With rev-vdW-DF2, we obtain for the transition state for H penetration into the Al-terminated Al3Ta(110) surface (θ_H = 10.0 nm⁻² (7 atoms/cell), least-bound adatom between its lowest on-surface minimum and its lowest subsurface minimum at depth ≤ 2.15 Å, rest of the adlayer still adsorbed) a largest H-induced displacement of a host atom (all H atoms in the cell combined) of 0.63 angstrom and a host deformation energy E_def (per cell, all H atoms combined) of 1.01 eV.